DFT results

With r2SCAN+rVV10, we obtain for strontium dialuminate (110) (C2/c) covered by YGe3(001) (Cmcm) (remark: this method failed a lab check: work of separation) a work of separation per unit area of 1.61 J/m2. With r2SCAN+rVV10, we obtain for the iridium oxide (101)–platinum(111) interface an interface separation energy of 2.34 J/m2, a work of adhesion (capped at twice the metal surface energy) of 2.34 J/m2, an angle of contact of 83 ° and an interfacial separation of 1.82 Å. With r2SCAN+rVV10, we obtain for zinc metatitanate (0001) (R-3) covered by strontium oxide (100) (Fm-3m) a work of separation per unit area of 1.22 J/m2, a smallest cross-interface atomic separation of 1.91 Å and an interface dipole potential of -0.81 eV. Calculations on Pnma La2TiO5(001) on Cmce BaB2Se6(001) with r2SCAN+rVV10 yield a work of separation per unit area of 0.33 J/m2, a smallest cross-interface atomic separation of 3.03 Å and an interface dipole potential of -0.44 eV. With r2SCAN+rVV10, we obtain for P63/mmc Ti(10-11) on Pmc21 AlGaN2(010) [wurtzite (10-10)] (remark: this method failed a lab check: work of separation) a work of separation per unit area of 3.69 J/m2. With r2SCAN+rVV10, we obtain for tungsten diselenide (0001) (P63/mmc) covered by selenium(10-10) (P3121) a work of separation per unit area of 0.26 J/m2, a smallest cross-interface atomic separation of 3.34 Å and an interface dipole potential of 0.00 eV. Calculations on P42/mnm MoO2(001) on Fmmm Cs2P3(001) with r2SCAN+rVV10 (remark: this method failed a lab check: work of separation) yield a work of separation per unit area of 0.45 J/m2. Calculations on Ag2BaS2(0001) (P-3m1) covered by CaAgAs(10-10) (P-62m) with r2SCAN+rVV10 yield a work of separation per unit area of 1.39 J/m2, a smallest cross-interface atomic separation of 2.67 Å and an interface dipole potential of -1.41 eV. Calculations on Pm-3m Mg3NF3(100) on P4/nmm SrTiN2(001) with r2SCAN+rVV10 yield a work of separation per unit area of 1.05 J/m2, a smallest cross-interface atomic separation of 2.27 Å and an interface dipole potential of 0.67 eV. With r2SCAN+rVV10, we obtain for magnesium fluoride (101) (P42/mnm) covered by zinc metasilicate (100) (C2/c) a work of separation per unit area of 0.89 J/m2, a smallest cross-interface atomic separation of 1.99 Å and an interface dipole potential of -1.53 eV. With r2SCAN+rVV10, we obtain for InGaSb2(100) (P-4m2) [zincblende (110)] covered by indium antimonide (110) (F-43m) a work of separation per unit interface area of 1.18 J/m2, a min. cross-interface atomic distance of 2.65 Å and an interface dipole energy of -0.15 eV. With r2SCAN+rVV10, we obtain for AuSn(10-11) (P63/mmc) covered by ScPt(111) (Pm-3m) a work of separation per unit area of 2.52 J/m2, a smallest cross-interface atomic separation of 2.74 Å and a contact potential difference Φ(ScPt) − Φ(AuSn) of -1.85 eV.